Simulation summary

| Formula | System | Functional | Remark | Transition-state energy (relative to the free gas and the empty glass) [eV] |
|---|---|---|---|---|
| non-crystalline GeS₂ | reaction Ge-S + NH3 → Ge-NH2 + H-S of one molecule with one Ge-S bond, mean from a sample of 3 typical bonds | r²SCAN on r²SCAN+rVV10 geometries | barely checked against measurements; a learned potential made the glass; probably about 0.2 eV too low, to judge by coupled cluster on molecules; at some sites a higher saddle may lie on the way | 1.25 |